We ran PBE on NaCuSe in No. 129 (+2.4% biaxial strain in the (110) plane) and found that its strain energy Es is 3.313 meV atom⁻¹ and its avg. in-plane stress (+ = tension) is 1.144 GPa.